Relaxed structures from a DFT study of Ga on P's site in GaP (F-43m)

They can include metastable forms, forms that only their symmetry keeps from distorting, and reference structures, such as a clean host or a free molecule. Many lattices were held, and may come from another functional. Learned potentials proposed many of the starting structures, and made any amorphous part.

A supercell with the defect (109 Ga and 107 P atoms, charge +1, net moment 1 μB), relaxed in HSE06:
216
Lattice="0 0 16.3558 0 16.3559 0 -16.3559 0 0" pbc="T T T"
Ga -2.753 2.77 0.014
Ga -5.459 5.465 -0.001
Ga -0.001 5.465 0.001
Ga -13.628 8.179 0.002
Ga -2.724 8.181 0.002
Ga -16.347 10.903 0.017
Ga -10.898 10.897 0.003
Ga -13.6 13.597 0.038
Ga -10.895 16.352 0.003
P -4.167 1.433 1.336
P -14.99 1.359 1.417
P -9.541 1.366 1.363
P -12.267 4.09 1.374
P -6.84 4.115 1.354
P -1.368 4.106 1.364
P -14.991 6.817 1.365
P -9.541 6.814 1.361
P -4.091 6.821 1.361
P -12.241 9.515 1.362
P -6.813 9.543 1.364
P -1.358 9.54 1.365
P -14.928 12.204 1.381
P -9.537 12.263 1.363
P -4.078 12.278 1.364
P -12.249 14.986 1.369
P -6.822 14.996 1.36
Ga -1.465 14.815 1.546
Ga -8.182 0.002 2.728
Ga -2.837 0.145 2.728
Ga -10.897 2.725 2.732
Ga -5.5 2.773 2.736
Ga -0.027 2.754 2.743
Ga -13.631 5.458 2.732
Ga -8.186 5.466 2.73
Ga -2.734 5.466 2.734
Ga -16.35 8.179 2.732
Ga -10.89 8.166 2.732
Ga -5.447 8.185 2.728
Ga -13.583 10.858 2.743
Ga -8.174 10.904 2.728
Ga -2.698 10.913 2.732
Ga -10.892 13.617 2.739
Ga -5.456 13.638 2.72
Ga -16.221 13.58 2.768
Ga -13.6 16.318 2.758
P -12.261 1.365 4.094
P -6.82 1.366 4.09
P -1.364 1.371 4.098
P -14.991 4.091 4.093
P -9.539 4.092 4.091
P -4.094 4.096 4.09
P -12.261 6.81 4.093
P -6.811 6.821 4.088
P -1.361 6.818 4.091
P -14.981 9.528 4.099
P -9.532 9.537 4.091
P -4.079 9.552 4.083
P -1.323 12.248 4.107
P -12.25 12.254 4.101
P -6.809 12.27 4.086
P -14.932 14.973 4.147
P -9.537 14.993 4.092
P -4.077 14.995 4.077
Ga -5.446 10.907 5.449
Ga -2.699 13.625 5.441
Ga -16.348 16.339 5.45
Ga -5.455 0.008 5.454
Ga -13.63 2.723 5.456
Ga -8.181 2.729 5.458
Ga -2.735 2.741 5.465
Ga -10.903 5.449 5.457
Ga -5.454 5.46 5.456
Ga 0 5.457 5.456
Ga -13.623 8.168 5.462
Ga -8.172 8.178 5.455
Ga -2.723 8.184 5.452
Ga -16.342 10.88 5.475
Ga -10.89 10.895 5.461
Ga -13.585 13.613 5.495
Ga -8.175 13.628 5.452
Ga -10.898 16.353 5.459
P -14.996 1.36 6.811
P -9.542 1.365 6.818
P -4.089 1.364 6.815
P -12.268 4.086 6.817
P -6.816 4.093 6.814
P -1.361 4.095 6.82
P -14.99 6.809 6.822
P -9.539 6.815 6.815
P -4.088 6.821 6.813
P -12.261 9.536 6.82
P -6.809 9.544 6.812
P -1.359 9.528 6.828
P -14.981 12.257 6.828
P -9.532 12.265 6.819
P -4.079 12.273 6.803
P -12.242 14.993 6.839
P -6.813 14.992 6.813
P -1.358 14.991 6.815
Ga -8.179 0.003 8.177
Ga -10.906 2.726 8.181
Ga -5.457 2.73 8.175
Ga 0.001 2.725 8.176
Ga -13.628 5.448 8.183
Ga -8.179 5.453 8.179
Ga -2.729 5.459 8.177
Ga -16.352 8.17 8.186
Ga -10.901 8.174 8.182
Ga -5.452 8.18 8.176
Ga -13.623 10.894 8.187
Ga -8.172 10.901 8.178
Ga -2.723 10.904 8.171
Ga -16.35 13.624 8.176
Ga -10.891 13.624 8.189
Ga -5.447 13.628 8.17
Ga -13.629 16.354 8.176
Ga -2.725 16.354 8.174
P -12.273 1.363 9.542
P -6.819 1.368 9.537
P -1.365 1.364 9.536
P -14.995 4.085 9.543
P -9.544 4.09 9.54
P -4.093 4.095 9.535
P -12.267 6.812 9.543
P -6.816 6.818 9.538
P -1.363 6.811 9.544
P -14.99 9.534 9.547
P -9.539 9.541 9.541
P -4.088 9.544 9.535
P -12.262 12.263 9.545
P -6.811 12.268 9.535
P -1.361 12.265 9.537
P -14.991 14.991 9.539
P -9.541 14.995 9.542
P -4.091 14.994 9.535
Ga -10.908 0.003 10.901
Ga -5.459 0.001 10.891
Ga -0.001 -0.001 10.891
Ga -13.631 2.726 10.904
Ga -8.183 2.729 10.901
Ga -2.731 2.73 10.89
Ga -16.354 5.454 10.901
Ga -10.905 5.451 10.904
Ga -5.456 5.456 10.9
Ga -13.628 8.173 10.908
Ga -8.179 8.177 10.902
Ga -2.729 8.179 10.897
Ga -10.902 10.898 10.906
Ga -5.454 10.9 10.896
Ga 0 10.9 10.899
Ga -13.632 13.624 10.898
Ga -8.185 13.626 10.89
Ga -2.734 13.622 10.89
P -6.839 15.002 12.241
P -15.001 1.357 12.271
P -9.551 1.366 12.263
P -4.1 1.375 12.252
P -12.273 4.087 12.268
P -6.821 4.094 12.262
P -1.377 4.097 12.258
P -14.995 6.812 12.27
P -9.544 6.816 12.266
P -4.093 6.821 12.261
P -12.268 9.539 12.269
P -6.816 9.542 12.263
P -1.36 9.536 12.26
P -14.991 12.263 12.265
P -9.539 12.265 12.264
P -4.093 12.266 12.261
P -12.267 14.981 12.266
P -1.368 14.992 12.25
Ga -13.616 0.004 13.617
Ga -8.19 0.003 13.62
Ga -10.91 2.729 13.627
Ga -5.462 2.732 13.623
Ga 0.001 2.752 13.604
Ga -13.631 5.452 13.629
Ga -8.183 5.454 13.627
Ga -2.732 5.466 13.625
Ga -10.906 8.175 13.63
Ga -5.457 8.181 13.625
Ga 0.001 8.179 13.63
Ga -13.63 10.9 13.632
Ga -8.181 10.898 13.627
Ga -2.735 10.89 13.615
Ga -10.897 13.624 13.63
Ga -5.499 13.621 13.584
Ga -0.026 13.613 13.602
Ga -2.751 16.342 13.586
P -4.163 15.02 14.927
P -12.27 1.355 15
P -6.836 1.376 14.979
P -1.421 1.385 14.971
P -15.001 4.085 14.999
P -9.551 4.092 14.989
P -4.1 4.105 14.98
P -12.273 6.813 14.993
P -6.819 6.819 14.988
P -1.365 6.819 14.991
P -14.995 9.543 14.995
P -9.541 9.538 14.99
P -4.088 9.54 14.992
P -12.26 12.262 14.99
P -6.82 12.266 14.99
P -1.362 12.256 14.985
P -14.99 14.939 14.998
P -9.541 14.992 14.99
Ga -16.144 0.239 16.117
Ga -2.839 13.618 16.211
Ga -5.49 0.013 16.344
Ga -5.456 10.902 16.348
Ga -13.616 2.739 16.352
Ga -8.19 2.735 16.353
Ga -10.908 5.455 16.352
Ga -8.179 8.179 16.353
Ga -8.182 13.628 16.354
